Relaxed structures from a DFT study of interstitial Mo in Bi3SbTe6 (R-3m)

They can include metastable forms and reference structures, such as a clean host or a free molecule. Learned potentials proposed many of the starting structures, and made any amorphous part.

A periodic cell (Bi18MoSb6Te36, charge -1, atomic moments summing to 1.1 μB), relaxed in r2SCAN+rVV10 with forces of up to 0.12 eV/Å left:
61
Lattice="-4.3691 -2.5225 -10.4233 8.7383 5.045 -10.4233 0 -15.1351 0" pbc="T T T"
Te 4.355 -5.038 -20.816
Sb 4.334 -7.578 -18.875
Bi 4.4 -0.033 -18.846
Te 4.338 -10.049 -17.133
Te 2.195 -6.345 -17.128
Te 4.354 -2.514 -17.057
Te 2.16 1.231 -17.148
Te -0.059 -12.588 -14.316
Te 4.369 -12.595 -14.295
Te 0.007 -5.039 -14.297
Te 2.277 -8.768 -14.214
Te 6.546 -8.78 -14.231
Te 4.398 -5.069 -14.233
Te 2.09 -1.181 -14.238
Te 6.57 -1.207 -14.198
Bi -2.152 -11.328 -12.492
Bi 2.199 -11.306 -12.515
Bi 6.549 -11.322 -12.515
Bi 0.034 -7.566 -12.527
Sb 4.417 -7.533 -12.486
Bi -2.169 -3.835 -12.522
Bi 2.198 -3.791 -12.517
Bi 6.595 -3.746 -12.509
Sb -0.01 -0.066 -12.471
Bi 4.326 0.058 -12.526
Te 2.159 -13.817 -10.466
Te -0.028 -10.094 -10.479
Te 4.374 -10.08 -10.545
Te -2.158 -6.347 -10.465
Te 2.188 -6.292 -10.546
Te 6.555 -6.301 -10.474
Te 0 -2.508 -10.472
Te 4.379 -2.526 -10.471
Te 6.56 1.264 -10.475
Te -2.192 -13.878 -10.395
Bi 4.321 -5.039 -8.455
Sb 0.01 -4.946 -8.49
Sb 4.445 2.507 -8.482
Bi -2.199 -16.382 -8.406
Bi -0.032 -12.609 -8.423
Bi 6.516 -8.856 -8.441
Bi -2.208 -8.846 -8.416
Bi 6.552 -1.268 -8.403
Bi 2.164 -1.201 -8.423
Bi 2.118 -8.849 -8.349
Te -2.269 -11.398 -6.721
Te -2.096 -3.845 -6.711
Te 2.134 -3.772 -6.734
Te 4.353 0.125 -6.708
Te -0.007 -15.137 -6.638
Te 2.208 -11.383 -6.601
Te -0.015 -7.522 -6.605
Te 4.394 -7.541 -6.565
Mo 2.164 -8.847 -5.338
Te -0.018 -10.092 -4.004
Te 2.166 -6.361 -3.893
Te 0.012 -2.634 -3.813
Te 2.234 1.255 -3.782
Bi 0.054 -12.584 -2.088
Sb -0.068 -5.01 -2.039
Te -0.004 -15.117 -0.049

A periodic cell (Bi18MoSb6Te36, charge -2), relaxed in r2SCAN+rVV10 with forces of up to 0.12 eV/Å left:
61
Lattice="-4.3691 -2.5225 -10.4233 8.7383 5.045 -10.4233 0 -15.1351 0" pbc="T T T"
Sb 4.36 -7.59 -18.867
Bi 4.302 -0.064 -18.781
Te 2.152 -13.877 -17.073
Te 4.353 -10.001 -17.121
Te 2.234 -6.37 -17.021
Te 4.418 -2.516 -16.935
Te 4.419 -12.564 -14.368
Te 0.022 -5.071 -14.273
Te 4.392 -4.953 -14.282
Te 2.116 -1.249 -14.311
Te 6.676 -1.208 -14.296
Te 0.08 -12.729 -14.248
Te 2.233 -8.812 -14.166
Te 6.501 -8.774 -14.182
Sb 0.007 -0.022 -12.551
Bi 4.421 0.032 -12.647
Bi 2.231 -11.4 -12.513
Bi -2.187 -11.349 -12.5
Bi -2.16 -3.794 -12.48
Bi 2.199 -3.775 -12.548
Bi 6.556 -3.742 -12.522
Bi 6.553 3.774 -12.527
Bi 0.026 -7.555 -12.422
Sb 4.376 -7.594 -12.449
Te -4.231 -10.128 -10.572
Te 4.394 -9.93 -10.591
Te -0.079 -2.578 -10.522
Te 6.483 1.205 -10.477
Te -2.158 -13.873 -10.422
Te 0.041 -10.148 -10.418
Te -2.199 -6.318 -10.411
Te 2.201 -6.294 -10.412
Te 6.53 -6.24 -10.423
Te 4.387 -2.394 -10.404
Te 2.291 1.211 -10.437
Te 8.715 5.025 -10.425
Mo 4.385 0.068 -8.731
Sb 4.304 -12.412 -8.43
Bi -2.201 -8.848 -8.379
Bi 2.176 -8.844 -8.408
Bi 6.526 -8.816 -8.403
Sb -0.04 -5.093 -8.441
Bi 6.74 -1.385 -8.374
Bi -2.209 -1.275 -8.409
Bi 0.017 -12.646 -8.324
Bi 4.356 -5.023 -8.314
Bi 1.987 -1.362 -8.32
Te -2.247 -11.408 -6.671
Te 0.022 -7.553 -6.685
Te -2.16 -3.837 -6.724
Te 2.206 -11.39 -6.58
Te 4.348 -7.574 -6.61
Te 2.106 -3.874 -6.589
Te -0.085 -15.138 -6.512
Te 4.323 0.005 -6.166
Te 2.196 -13.823 -3.774
Te -0.005 -10.094 -3.82
Te 2.173 -6.279 -3.786
Te -0.019 -2.599 -3.838
Sb 0.029 -5.055 -2.104
Bi -0.011 -12.588 -1.988

A periodic cell (Bi18MoSb6Te36, charge -2), relaxed in r2SCAN+rVV10 with forces of up to 0.10 eV/Å left:
61
Lattice="-4.3691 -2.5225 -10.4233 8.7383 5.045 -10.4233 0 -15.1351 0" pbc="T T T"
Sb 4.414 -7.462 -18.892
Bi 4.345 -0.014 -18.833
Te 4.361 -10.032 -17.055
Te 2.297 -6.377 -17.109
Te 2.105 1.215 -17.121
Te 4.382 -2.532 -17.046
Te 4.363 -12.614 -14.47
Te 6.502 -9.022 -14.343
Te 0.014 -5.027 -14.288
Te 0.041 -12.645 -14.224
Te 2.216 -8.775 -14.19
Te 4.421 -5.165 -14.23
Te 6.625 -1.269 -14.199
Te 2.184 -1.219 -14.227
Bi -2.203 -3.773 -12.568
Bi -2.146 -11.375 -12.485
Bi 2.252 -11.32 -12.516
Bi -0.025 -7.52 -12.509
Sb 4.338 -7.546 -12.47
Bi 2.2 -3.751 -12.491
Bi 6.589 -3.841 -12.515
Sb 0.053 0.022 -12.471
Bi 4.437 0.042 -12.526
Bi 6.535 3.764 -12.438
Te -2.187 -13.866 -10.541
Te 0.026 -10.096 -10.465
Te 2.232 -6.31 -10.466
Te 0.022 -2.542 -10.549
Te 4.384 -2.502 -10.468
Te 2.195 1.261 -10.468
Te 8.67 4.998 -10.51
Te 4.343 -10.078 -10.375
Te 6.614 -6.342 -10.44
Te -2.186 -6.245 -10.438
Te 6.554 1.223 -10.37
Bi -0.085 -12.677 -8.475
Sb 0.124 -5.084 -8.468
Bi 2.104 -1.317 -8.483
Bi 2.197 -8.87 -8.379
Bi -2.177 -8.777 -8.411
Bi 6.543 -8.85 -8.413
Bi 4.424 -5.074 -8.41
Bi -2.281 -1.337 -8.409
Bi 6.531 -1.245 -8.376
Sb 4.335 2.495 -8.416
Te 2.199 -11.413 -6.7
Te -2.204 -11.346 -6.701
Te 0.003 -7.444 -6.686
Te 2.184 -3.815 -6.704
Te 4.33 0.031 -6.701
Te 4.376 -7.563 -6.625
Te -2.131 -3.822 -6.636
Te -0.013 -0.029 -6.613
Mo -2.283 -1.318 -5.445
Te 0.024 -10.103 -3.861
Te -0.18 -2.468 -3.926
Te 2.108 -6.218 -3.8
Te 2.278 1.309 -3.774
Bi -0.002 -12.653 -2.14
Sb 0.006 -5.089 -2.051
Te 0.027 -7.536 -0.042

A periodic cell (Bi18MoSb6Te36, charge +3, atomic moments summing to 2.6 μB), relaxed in r2SCAN+rVV10:
61
Lattice="-4.3691 -2.5225 -10.4233 8.7383 5.045 -10.4233 0 -15.1351 0" pbc="T T T"
Sb 4.507 -7.638 -18.892
Bi 4.346 0.017 -18.747
Te 2.131 -13.85 -17.085
Te 4.439 -10.031 -17.13
Te 2.198 -6.38 -17.121
Te 4.354 -2.531 -17.005
Mo 0.035 -7.553 -15.646
Te 0.019 -12.717 -14.163
Te 4.365 -12.572 -14.247
Te 2.192 -8.753 -14.157
Te 6.528 -8.787 -14.197
Te 0.052 -5.086 -14.21
Te 4.436 -5.088 -14.213
Te 2.161 -1.245 -14.196
Te 6.66 -1.186 -14.2
Bi -2.148 -11.417 -12.474
Bi 6.534 -11.304 -12.467
Bi 6.657 -3.754 -12.514
Sb 0.071 -0.069 -12.479
Bi 4.391 0.069 -12.513
Bi 2.177 -11.4 -12.443
Sb 4.508 -7.463 -12.437
Bi -2.203 -3.795 -12.436
Bi 2.321 -3.769 -12.437
Bi 0.045 -7.556 -12.269
Te 6.603 -6.33 -10.526
Te 4.409 -2.508 -10.487
Te -2.167 -13.865 -10.415
Te -4.338 -10.092 -10.431
Te 0.02 -10.111 -10.361
Te 4.374 -10.069 -10.42
Te 2.216 -6.308 -10.426
Te 0.05 -2.556 -10.435
Te -4.342 -2.522 -10.427
Te 6.594 1.247 -10.445
Te 2.215 1.259 -10.429
Te -2.177 -6.287 -10.333
Bi 4.394 -5.065 -8.582
Sb -0.093 -5.152 -8.452
Sb 4.365 -12.553 -8.406
Bi 2.104 -8.845 -8.411
Bi 6.623 -8.811 -8.401
Bi -2.11 -1.316 -8.383
Bi 2.255 -1.235 -8.377
Bi 6.572 -1.205 -8.38
Bi 0.05 -12.679 -8.335
Bi -2.228 -8.862 -8.335
Te -2.232 -11.434 -6.671
Te 2.278 -11.376 -6.665
Te 2.237 -3.869 -6.696
Te -2.104 -3.831 -6.663
Te 4.409 0.092 -6.688
Te -0.013 -7.526 -6.647
Te 4.376 -7.53 -6.631
Te 0.059 -0.044 -6.603
Te 0.076 -10.081 -3.853
Te 2.296 1.232 -3.774
Te 2.232 -6.235 -3.736
Te -0.009 -2.579 -3.734
Bi 0.075 -12.631 -2.112
Sb -0.066 -4.979 -2.01

A periodic cell (Bi18MoSb6Te36, charge +1, atomic moments summing to 2.5 μB), relaxed in r2SCAN+rVV10:
61
Lattice="-4.3691 -2.5225 -10.4233 8.7383 5.045 -10.4233 0 -15.1351 0" pbc="T T T"
Sb 4.317 -7.585 -18.86
Bi 4.4 -0.045 -18.845
Te 2.157 1.225 -17.162
Te 4.341 -10.041 -17.134
Te 2.204 -6.343 -17.129
Te 4.359 -2.524 -17.057
Te -0.033 -12.65 -14.276
Te 4.352 -12.594 -14.288
Te -0.001 -5.057 -14.288
Te 2.278 -8.764 -14.219
Te 6.518 -8.778 -14.221
Te 4.389 -5.084 -14.222
Te 2.076 -1.201 -14.206
Te 6.557 -1.207 -14.183
Bi -2.153 -11.325 -12.461
Bi 2.213 -11.292 -12.509
Bi 6.522 -11.324 -12.509
Bi 0.056 -7.558 -12.516
Sb 4.414 -7.528 -12.48
Bi -2.174 -3.855 -12.514
Bi 2.183 -3.808 -12.511
Bi 6.539 -3.731 -12.477
Sb -0.029 -0.066 -12.456
Bi 4.305 0.062 -12.516
Te 2.158 -13.835 -10.459
Te -0.021 -10.088 -10.467
Te 4.368 -10.081 -10.512
Te -2.171 -6.337 -10.459
Te 2.183 -6.297 -10.513
Te 6.551 -6.3 -10.464
Te -0.006 -2.522 -10.462
Te 4.369 -2.531 -10.463
Te 6.544 1.268 -10.463
Te -2.193 -13.872 -10.421
Te 8.732 -2.518 -10.422
Bi 6.551 -8.875 -8.452
Sb 0.01 -4.967 -8.496
Bi 4.319 -5.009 -8.455
Sb 4.435 2.513 -8.497
Bi -2.196 -16.383 -8.4
Bi -0.073 -12.619 -8.412
Bi -2.237 -8.868 -8.401
Bi 6.552 -1.264 -8.401
Bi 2.151 -1.197 -8.42
Bi 2.138 -8.847 -8.31
Te -2.284 -11.4 -6.693
Te -2.096 -3.832 -6.734
Te 2.127 -3.775 -6.738
Te 4.365 0.115 -6.734
Te -0.012 -15.125 -6.637
Te 2.228 -11.425 -6.61
Te -0.045 -7.482 -6.612
Te 4.419 -7.535 -6.569
Mo 2.172 -8.838 -5.328
Te -0.019 -10.09 -3.91
Te 2.128 -6.307 -3.851
Te -0.013 -2.633 -3.78
Te 2.225 1.248 -3.766
Bi 0.032 -12.636 -2.063
Sb -0.081 -5.021 -2.028
Te -0.015 -15.119 -0.038

A periodic cell (Bi18MoSb6Te36, charge +1, atomic moments summing to 2.5 μB), relaxed in r2SCAN+rVV10:
61
Lattice="-4.3691 -2.5225 -10.4233 8.7383 5.045 -10.4233 0 -15.1351 0" pbc="T T T"
Sb 4.395 -7.607 -18.875
Bi 4.356 0.009 -18.795
Te 2.105 -13.839 -17.11
Te 4.39 -10.008 -17.128
Te 2.23 -6.301 -17.013
Te 4.324 -2.507 -17.028
Te 2.226 -8.783 -14.253
Te -0.013 -4.963 -14.331
Te -0.02 -12.692 -14.159
Te 4.33 -12.563 -14.234
Te 6.477 -8.755 -14.189
Te 4.382 -5.064 -14.186
Te 2.113 -1.213 -14.188
Te 6.61 -1.174 -14.179
Bi -2.166 -11.349 -12.463
Bi 6.491 -11.282 -12.478
Bi 0.037 -7.5 -12.51
Bi 2.225 -3.76 -12.454
Bi 6.595 -3.732 -12.478
Sb 0.01 -0.033 -12.475
Bi 4.363 0.031 -12.47
Bi 2.166 -11.375 -12.449
Sb 4.411 -7.476 -12.438
Bi -2.23 -3.754 -12.445
Te 6.539 -6.281 -10.475
Te 4.355 -2.499 -10.458
Te -2.221 -13.82 -10.412
Te 2.171 -13.848 -10.426
Te -0.012 -10.055 -10.395
Te 8.723 -10.061 -10.428
Te 4.339 -10.032 -10.428
Te -2.199 -6.277 -10.389
Te 2.172 -6.278 -10.428
Te 0 -2.527 -10.427
Te 8.724 -2.493 -10.432
Te 6.56 1.264 -10.444
Bi -0.018 -12.588 -8.379
Sb 4.33 -12.526 -8.402
Bi -2.25 -8.822 -8.379
Bi 2.117 -8.793 -8.393
Bi 6.572 -8.801 -8.416
Sb -0.064 -5.075 -8.43
Bi -2.155 -1.273 -8.381
Bi 2.175 -1.18 -8.41
Bi 6.509 -1.199 -8.385
Bi 4.304 -5.051 -8.311
Te -2.272 -11.382 -6.68
Te 2.235 -11.341 -6.67
Te -0.043 -7.493 -6.671
Te -2.133 -3.801 -6.668
Te 4.36 0.134 -6.698
Te 0.008 -15.127 -6.624
Te 2.112 -3.761 -6.603
Te 4.354 -7.601 -6.515
Mo 4.365 -5.018 -5.212
Te 0.021 -10.048 -3.828
Te 2.119 -6.254 -3.831
Te 2.232 1.283 -3.751
Te -0.052 -2.545 -3.731
Bi -0.019 -12.554 -2.056
Sb -0.049 -4.95 -1.993

A periodic cell (Bi18MoSb6Te36, charge -2), relaxed in r2SCAN+rVV10:
61
Lattice="-4.3691 -2.5225 -10.4233 8.7383 5.045 -10.4233 0 -15.1351 0" pbc="T T T"
Sb 4.325 -7.578 -18.859
Bi 4.169 -0.125 -18.747
Te 2.233 -6.382 -17.11
Te 2.044 -13.913 -17.015
Te 4.32 -10.039 -17.011
Te 4.293 -2.603 -16.934
Te 6.61 -8.877 -14.268
Te 0.033 -5.043 -14.347
Te -0.013 -12.653 -14.196
Te 4.311 -12.59 -14.239
Te 2.194 -8.804 -14.156
Te 4.362 -5.127 -14.177
Te 6.571 -1.28 -14.209
Te 2.073 -1.249 -14.25
Bi -2.163 -3.765 -12.636
Sb -0.027 -15.121 -12.507
Bi -2.211 -11.368 -12.491
Bi 6.541 -11.357 -12.531
Bi -0.049 -7.516 -12.492
Bi 2.15 -3.79 -12.516
Bi 4.332 0.01 -12.465
Bi 2.169 -11.341 -12.403
Sb 4.315 -7.551 -12.439
Bi 6.546 -3.811 -12.411
Te -2.18 -13.748 -10.566
Te 2.304 -6.37 -10.579
Te -0.106 -2.57 -10.473
Te 6.429 1.204 -10.507
Te 2.132 -13.897 -10.408
Te 4.362 -10.092 -10.401
Te -0.064 -10.036 -10.399
Te 6.572 -6.366 -10.414
Te -2.206 -6.199 -10.417
Te -4.272 -2.579 -10.392
Te 4.311 -2.548 -10.415
Te 8.724 -2.516 -10.412
Mo -2.127 -3.808 -8.716
Bi -2.207 -16.176 -8.359
Bi -0.05 -12.628 -8.361
Sb 4.295 -12.634 -8.44
Bi 2.143 -8.842 -8.391
Sb 0.125 -5.207 -8.401
Bi 4.346 -5.089 -8.384
Bi 6.504 -1.29 -8.408
Bi 6.546 -8.856 -8.311
Bi -2.23 -8.803 -8.305
Bi 2.076 -1.296 -8.349
Te -2.291 -11.393 -6.657
Te 2.182 -11.352 -6.675
Te 4.313 0.034 -6.72
Te 4.33 -7.602 -6.593
Te -0.045 -7.547 -6.557
Te 2.145 -3.816 -6.629
Te 0.017 -15.107 -6.49
Te -2.256 -3.805 -6.154
Te 2.266 -13.81 -3.866
Te -0.057 -2.606 -3.88
Te -0.031 -10.106 -3.812
Te 2.094 -6.19 -3.818
Bi 0.008 -12.648 -2.096
Sb -0.052 -5.047 -2.135

A periodic cell (Bi18MoSb6Te36, charge -2), relaxed in r2SCAN+rVV10 with forces of up to 0.12 eV/Å left:
61
Lattice="-4.3691 -2.5225 -10.4233 8.7383 5.045 -10.4233 0 -15.1351 0" pbc="T T T"
Bi 4.267 -0.044 -18.853
Sb 4.452 -7.592 -18.844
Te 2.128 -13.866 -17.095
Te 4.335 -9.968 -17.076
Te 2.207 -6.31 -16.996
Te 4.338 -2.531 -16.974
Mo 2.109 -3.824 -15.752
Te -0.023 -5.05 -14.441
Te 4.202 -5.01 -14.283
Te 2.123 -1.409 -14.28
Te 4.361 2.517 -14.25
Te 0.013 -12.732 -14.185
Te 2.224 -8.836 -14.159
Te 6.444 -8.743 -14.184
Te 6.622 -1.211 -14.165
Bi 2.187 -11.406 -12.473
Bi 0.052 -7.511 -12.479
Bi -2.119 -3.753 -12.478
Bi 6.513 -3.769 -12.522
Bi 4.354 -0.029 -12.519
Bi 6.573 3.761 -12.456
Sb -0.075 -15.107 -12.425
Bi -2.2 -11.308 -12.449
Sb 4.347 -7.629 -12.421
Bi 2.163 -3.788 -12.409
Te 4.302 -2.553 -10.452
Te 6.529 1.275 -10.505
Te -2.181 -13.876 -10.424
Te -0.015 -10.07 -10.422
Te 4.359 -10.072 -10.423
Te -2.204 -6.307 -10.428
Te 6.523 -6.248 -10.408
Te 2.205 1.216 -10.409
Te 2.164 -6.33 -10.328
Te -0.043 -2.512 -10.329
Bi 0.023 -12.641 -8.376
Sb 4.37 -12.506 -8.43
Bi -2.287 -8.875 -8.426
Bi 6.53 -8.777 -8.375
Sb -0.057 -5.066 -8.389
Bi 4.333 -5.044 -8.363
Bi 2.159 -1.278 -8.354
Bi 6.45 -1.306 -8.364
Bi 2.133 -8.802 -8.346
Bi -2.197 -1.3 -8.347
Te -2.212 -11.385 -6.666
Te 2.267 -11.423 -6.653
Te -0.064 -7.531 -6.657
Te -2.197 -3.843 -6.661
Te 2.077 -3.84 -6.665
Te -0.02 -15.131 -6.584
Te 4.357 -7.571 -6.588
Te 4.374 0.034 -6.573
Te -0.01 -10.072 -3.827
Te 2.164 -6.253 -3.755
Te 0.023 -2.554 -3.761
Te 2.188 -13.823 -3.74
Bi -0.054 -12.565 -2.056
Sb 0.028 -5.015 -2.003
Te -0.01 -7.578 -0.081
Te 0.002 -0.008 -0.003

A periodic cell (Bi18MoSb6Te36, charge -2), relaxed in r2SCAN+rVV10:
61
Lattice="-4.3691 -2.5225 -10.4233 8.7383 5.045 -10.4233 0 -15.1351 0" pbc="T T T"
Sb 4.411 -7.589 -18.858
Bi 4.26 0.005 -18.762
Te 4.328 -10.035 -17.128
Te 2.236 -6.268 -17.118
Te 4.419 -2.532 -17.06
Te 2.165 -13.883 -16.873
Te -0.005 -12.737 -14.336
Te 2.073 -1.204 -14.336
Te 4.515 2.608 -14.316
Te 2.268 -8.712 -14.223
Te 6.532 -8.731 -14.172
Te -0.001 -5.158 -14.159
Te 4.349 -5.038 -14.195
Te 6.698 -1.247 -14.222
Bi 2.317 -11.328 -12.565
Bi 4.454 0.102 -12.567
Bi -2.211 -11.362 -12.469
Bi 2.159 -3.804 -12.471
Sb 0.044 0.026 -12.537
Bi 6.624 3.826 -12.486
Bi -0.007 -7.645 -12.407
Sb 4.401 -7.579 -12.429
Bi -2.105 -3.759 -12.442
Bi 6.482 -3.749 -12.405
Te 2.083 1.202 -10.849
Te 4.355 -10.117 -10.552
Te 6.521 1.26 -10.556
Te 0.073 -10.209 -10.402
Te -4.322 -10.083 -10.448
Te -2.187 -6.282 -10.442
Te 2.215 -6.272 -10.448
Te 6.573 -6.321 -10.443
Te -4.353 -2.515 -10.422
Te 4.299 -2.4 -10.401
Te -2.139 -13.846 -10.334
Te 0.044 -2.5 -10.332
Bi -2.121 -8.865 -8.393
Bi 2.238 -8.772 -8.426
Sb 0.005 -5 -8.433
Bi 4.367 -4.972 -8.393
Bi -2.196 -1.267 -8.406
Bi 6.628 -1.245 -8.429
Bi 6.506 -8.924 -8.339
Bi 0.249 -12.719 -8.227
Bi 2.214 -0.992 -8.225
Sb 3.591 2.074 -8.032
Te -2.228 -11.405 -6.698
Te 0.061 -7.542 -6.693
Te -2.16 -3.848 -6.705
Te 2.115 -3.796 -6.694
Te 4.389 -7.52 -6.636
Te -0.096 -15.189 -6.463
Te 2.088 -11.084 -6.313
Te 4.55 -0.215 -6.316
Mo 4.251 2.455 -5.447
Te 2.131 1.228 -3.977
Te 2.182 -6.329 -3.772
Te -0.096 -10.027 -3.733
Te 0.073 -2.588 -3.75
Bi 0.062 -12.555 -2.02
Sb 0.008 -5.01 -2.006

A periodic cell (Bi18MoSb6Te36, charge +6), relaxed in r2SCAN+rVV10 with forces of up to 0.14 eV/Å left:
61
Lattice="-4.3691 -2.5225 -10.4233 8.7383 5.045 -10.4233 0 -15.1351 0" pbc="T T T"
Bi 4.514 -0.081 -18.866
Sb 4.337 -7.528 -18.764
Te 4.345 -10.002 -17.079
Te 2.245 -6.324 -17.076
Te 2.312 -13.797 -16.969
Te 4.381 -2.524 -17.039
Te 4.422 -12.574 -14.294
Te 0.019 -12.869 -14.231
Te 2.237 -8.839 -14.229
Te 6.531 -8.801 -14.189
Te 4.34 -5.161 -14.161
Te 0.002 -5.114 -14.198
Te 6.573 -1.218 -14.234
Te 1.974 -1.124 -14.221
Bi 4.394 0.062 -12.577
Bi 2.263 -11.347 -12.549
Bi 6.636 -11.3 -12.485
Bi 0.042 -7.641 -12.469
Sb 4.377 -7.548 -12.532
Bi 6.503 -3.712 -12.46
Bi -2.272 -11.362 -12.435
Bi -2.146 -3.882 -12.442
Bi 2.136 -3.862 -12.434
Sb -0.011 -0.013 -12.239
Te -2.197 -13.87 -10.383
Te 4.334 -10.181 -10.362
Te 0.002 -10.13 -10.397
Te -2.185 -6.318 -10.444
Te 2.171 -6.302 -10.439
Te 6.543 -6.305 -10.445
Te -4.357 -2.516 -10.425
Te -0.003 -2.528 -10.388
Te 4.339 -2.499 -10.394
Te 2.21 1.276 -10.313
Te 6.467 1.273 -10.344
Sb 4.328 2.467 -8.729
Bi -0.089 -12.697 -8.373
Bi -2.137 -8.889 -8.356
Bi 2.221 -8.762 -8.376
Bi 6.558 -8.659 -8.442
Bi 2.064 -1.298 -8.373
Bi 6.63 -1.259 -8.364
Bi -2.204 -16.406 -8.309
Sb 0.018 -5.093 -8.334
Bi 4.347 -4.972 -8.349
Te 0.017 -7.51 -6.663
Te -2.122 -3.844 -6.657
Te -2.253 -11.404 -6.641
Te 4.372 -7.562 -6.616
Te 2.11 -3.817 -6.638
Te -0.026 -0.015 -6.553
Te 2.166 -11.355 -6.507
Te 4.349 0.016 -6.534
Mo 4.507 -12.495 -5.838
Te -0.059 -10.048 -3.769
Te 0.012 -2.56 -3.77
Te 2.066 -6.276 -3.736
Te 2.429 1.4 -3.688
Sb 0.019 -5.052 -2.115
Bi -0.052 -12.533 -2.017
Te -0.003 -7.583 -0.014

A periodic cell (Bi18MoSb6Te36, charge +6), relaxed in r2SCAN+rVV10 with forces of up to 0.14 eV/Å left:
61
Lattice="-4.3691 -2.5225 -10.4233 8.7383 5.045 -10.4233 0 -15.1351 0" pbc="T T T"
Te 4.364 -5.054 -20.838
Bi 4.508 -0.074 -18.857
Sb 4.306 -7.55 -18.757
Te 4.34 -10.027 -17.054
Te 4.404 -2.539 -17.061
Te 2.044 1.17 -17.108
Te 2.233 -6.316 -17.045
Te 4.427 -12.573 -14.266
Te -0.014 -5.085 -14.254
Te 2.275 -8.827 -14.192
Te 6.523 -8.79 -14.205
Te 4.368 -5.121 -14.201
Te 6.596 -1.245 -14.222
Te 0.064 -12.866 -14.149
Te 2.016 -1.137 -14.138
Bi 2.136 -3.785 -12.56
Bi -2.244 -11.376 -12.511
Bi 0.056 -7.616 -12.523
Sb 4.381 -7.543 -12.487
Bi 6.467 -3.726 -12.456
Bi 4.431 0.064 -12.528
Bi 6.631 3.809 -12.514
Bi 2.379 -11.284 -12.374
Bi -2.162 -3.929 -12.394
Sb 0.087 -0.051 -12.129
Te 4.39 -2.547 -10.465
Te 0.005 -10.134 -10.448
Te 4.4 -10.095 -10.446
Te -2.196 -6.309 -10.438
Te 2.188 -6.289 -10.438
Te 6.588 -6.339 -10.437
Te -4.326 -2.511 -10.439
Te 0.055 -2.513 -10.376
Te 2.187 1.23 -10.37
Te 6.565 1.239 -10.437
Te -2.223 -13.875 -10.345
Sb 4.468 2.39 -8.587
Bi -0.173 -12.718 -8.458
Bi 2.2 -8.666 -8.53
Bi -2.171 -8.907 -8.352
Bi 6.544 -8.695 -8.361
Bi 6.659 -1.284 -8.426
Sb 0.019 -5.068 -8.289
Bi 4.36 -4.985 -8.338
Bi -2.231 -1.288 -8.327
Bi 2.087 -1.255 -8.271
Te 0.032 -7.499 -6.695
Te 4.377 0.156 -6.653
Te -0.034 -15.136 -6.555
Te -2.261 -11.416 -6.648
Te 4.344 -7.568 -6.634
Te -2.133 -3.843 -6.633
Te 2.137 -3.834 -6.603
Te 1.953 -11.261 -6.459
Mo 4.043 -12.325 -5.499
Te 0.038 -10.088 -3.884
Te 2.106 -6.306 -3.773
Te 0.047 -2.602 -3.772
Te 2.486 1.387 -3.706
Bi -0.048 -12.557 -2.09
Sb 0.016 -5.09 -2.112
